At the r2SCAN level, Ba2GeO4 [#62] shows a Bader volume averaged over Ba sites of 26.8 Å^3, a Bader volume averaged over Ge sites of 8.6 Å^3 and a Bader volume averaged over O sites of 18.7 Å^3. According to r2SCAN, Cs2Zr(AsO4)2 [#147] has a Bader volume averaged over Cs sites of 36.4 Å^3, a Bader volume averaged over Zr sites of 10.1 Å^3, a Bader volume averaged over As sites of 7.6 Å^3 and a Bader volume averaged over O sites of 17.6 Å^3. According to r2SCAN, HoAu2In [Fm-3m] has a Bader volume averaged over Ho sites of 15.1 Å^3, a Bader volume averaged over Au sites of 24.3 Å^3 and a Bader volume averaged over In sites of 18.9 Å^3. According to r2SCAN, Ta2Nb3Mo4 intermetallic [#164] has a Bader volume averaged over Ta sites of 16.3 Å^3, a Bader volume averaged over Nb sites of 15.4 Å^3 and a Bader volume averaged over Mo sites of 18.1 Å^3. According to r2SCAN, ScRhSb2 [P-3m1] has a Bader volume averaged over Sc sites of 12.0 Å^3, a Bader volume averaged over Rh sites of 19.5 Å^3 and a Bader volume averaged over Sb sites of 28.7 Å^3. According to r2SCAN, Ca4SnAs (calcium tin arsenide) [#123] has a Bader volume averaged over Ca sites of 17.4 Å^3, a Bader volume averaged over Sn sites of 68.1 Å^3 and a Bader volume averaged over As sites of 53.5 Å^3. At the r²SCAN+rVV10 level, AuInSb (gold indium antimonide) [#156] shows a Bader volume averaged over Au sites of 25.1 Å^3, a Bader volume averaged over In sites of 21.1 Å^3 and a Bader volume averaged over Sb sites of 26.5 Å^3. At the r2SCAN level, Ti2VNi9 intermetallic [#123] shows a Bader volume averaged over Ti sites of 8.8 Å^3, a Bader volume averaged over V sites of 9.3 Å^3 and a Bader volume averaged over Ni sites of 12.0 Å^3. According to r2SCAN, Ca6AgZn5 intermetallic [#65] has a Bader volume averaged over Ca sites of 15.4 Å^3, a Bader volume averaged over Ag sites of 35.6 Å^3 and a Bader volume averaged over Zn sites of 33.2 Å^3. According to r2SCAN, LaPdCu intermetallic [#187] has a Bader volume averaged over La sites of 22.2 Å^3, a Bader volume averaged over Pd sites of 24.2 Å^3 and a Bader volume averaged over Cu sites of 18.4 Å^3. At the r2SCAN level, YCoNiP2 (yttrium cobalt nickel phosphide) [#119] shows a Bader volume averaged over Y sites of 13.7 Å^3, a Bader volume averaged over Co sites of 11.4 Å^3, a Bader volume averaged over Ni sites of 11.4 Å^3 and a Bader volume averaged over P sites of 16.4 Å^3. According to r2SCAN, Ca2Au15In2 intermetallic [#166] has a Bader volume averaged over Ca sites of 14.6 Å^3, a Bader volume averaged over Au sites of 20.8 Å^3 and a Bader volume averaged over In sites of 20.4 Å^3. According to r2SCAN, SrAgZnSi2 (strontium silver zinc silicide) [#119] has a Bader volume averaged over Sr sites of 18.0 Å^3, a Bader volume averaged over Ag sites of 20.9 Å^3, a Bader volume averaged over Zn sites of 16.1 Å^3 and a Bader volume averaged over Si sites of 21.4 Å^3. According to r2SCAN, Y3Rh2In4 intermetallic [#174] has a Bader volume averaged over Y sites of 16.3 Å^3, a Bader volume averaged over Rh sites of 25.0 Å^3 and a Bader volume averaged over In sites of 25.7 Å^3. According to r2SCAN, La7Ru2Ge2 [Imm2] has a Bader volume averaged over La sites of 25.9 Å^3, a Bader volume averaged over Ru sites of 31.8 Å^3 and a Bader volume averaged over Ge sites of 34.4 Å^3. According to r²SCAN+U, Y2NpO6 (yttrium neptunium oxide) [#71] has a Bader volume averaged over Y sites of 11.9 Å^3, a Bader volume averaged over Np sites of 13.5 Å^3 and a Bader volume averaged over O sites of 12.5 Å^3. According to r2SCAN, SrCaSi2P4 [#82] has a Bader volume averaged over Sr sites of 19.2 Å^3, a Bader volume averaged over Ca sites of 15.2 Å^3, a Bader volume averaged over Si sites of 8.9 Å^3 and a Bader volume averaged over P sites of 31.6 Å^3. At the r2SCAN level, Sc2Ni3Ge (scandium nickel germanide) [#194] shows a Bader volume averaged over Sc sites of 10.8 Å^3, a Bader volume averaged over Ni sites of 15.1 Å^3 and a Bader volume averaged over Ge sites of 17.4 Å^3. According to r2SCAN, ScCoSn2 [Cmcm] has a Bader volume averaged over Sc sites of 12.4 Å^3, a Bader volume averaged over Co sites of 16.2 Å^3 and a Bader volume averaged over Sn sites of 23.7 Å^3. At the r2SCAN level, VFeIrAl intermetallic [#216] shows a Bader volume averaged over V sites of 9.2 Å^3, a Bader volume averaged over Fe sites of 13.2 Å^3, a Bader volume averaged over Ir sites of 24.4 Å^3 and a Bader volume averaged over Al sites of 5.1 Å^3. According to r2SCAN, LaIrIn5 [P4/mmm] has a Bader volume averaged over La sites of 22.9 Å^3, a Bader volume averaged over Ir sites of 25.2 Å^3 and a Bader volume averaged over In sites of 24.3 Å^3. According to r2SCAN, CaAuP (calcium gold phosphide) [#194] has a Bader volume averaged over Ca sites of 13.4 Å^3, a Bader volume averaged over Au sites of 25.5 Å^3 and a Bader volume averaged over P sites of 23.5 Å^3. At the r2SCAN level, Sr12RhAu6 [R-3] shows a Bader volume averaged over Sr sites of 26.1 Å^3, a Bader volume averaged over Rh sites of 54.7 Å^3 and a Bader volume averaged over Au sites of 57.0 Å^3. At the r2SCAN level, Fe6GeB2 [#71] shows a Bader volume averaged over Fe sites of 10.5 Å^3, a Bader volume averaged over Ge sites of 14.1 Å^3 and a Bader volume averaged over B sites of 8.3 Å^3. According to r2SCAN, ScTaNi2Pt4 intermetallic [#25] has a Bader volume averaged over Sc sites of 9.1 Å^3, a Bader volume averaged over Ta sites of 12.1 Å^3, a Bader volume averaged over Ni sites of 11.5 Å^3 and a Bader volume averaged over Pt sites of 18.4 Å^3. At the r2SCAN level, MgPt2Zn intermetallic [#139] shows a Bader volume averaged over Mg sites of 4.9 Å^3, a Bader volume averaged over Pt sites of 21.4 Å^3 and a Bader volume averaged over Zn sites of 11.2 Å^3. According to r2SCAN, SrPt2Zn9 intermetallic [#141] has a Bader volume averaged over Sr sites of 18.5 Å^3, a Bader volume averaged over Pt sites of 22.3 Å^3 and a Bader volume averaged over Zn sites of 14.7 Å^3. At the r²SCAN+U level, CuZn2TeO6 [#14] shows a Bader volume averaged over Cu sites of 10.0 Å^3, a Bader volume averaged over Zn sites of 9.2 Å^3, a Bader volume averaged over Te sites of 8.4 Å^3 and a Bader volume averaged over O sites of 11.7 Å^3. According to r2SCAN, Ti2Si2AsSe [#99] has a Bader volume averaged over Ti sites of 9.8 Å^3, a Bader volume averaged over Si sites of 16.5 Å^3, a Bader volume averaged over As sites of 21.2 Å^3 and a Bader volume averaged over Se sites of 21.7 Å^3. According to r2SCAN, Lu3Ru intermetallic [#62] has a Bader volume averaged over Lu sites of 20.8 Å^3 and a Bader volume averaged over Ru sites of 34.6 Å^3. At the r²SCAN+rVV10 level, C11H7ClFN3O [#2] shows a Bader volume averaged over C sites of 9.5 Å^3, a Bader volume averaged over H sites of 5.2 Å^3, a Bader volume averaged over O sites of 17.2 Å^3, a Bader volume averaged over N sites of 13.1 Å^3, a Bader volume averaged over Cl sites of 29.1 Å^3 and a Bader volume averaged over F sites of 16.9 Å^3. At the r2SCAN level, RbCuF4 (rubidium copper fluoride) [#14] shows a Bader volume averaged over Rb sites of 26.3 Å^3, a Bader volume averaged over Cu sites of 7.6 Å^3 and a Bader volume averaged over F sites of 14.3 Å^3.